A neutral Cl-site vacancy (VCl) in orthorhombic H6CoN2Cl2 in Imma, orthorhombic (calculated in a cell of 44 atoms) was studied in LC-ωPBE, where its theoretical widest gap near the Fermi level equals 6.440 eV, its theoretical gap between filled and empty levels equals 6.440 eV, its net spin moment of the cell equals 5 μB and its largest spin moment on one atom equals 1.790 μB.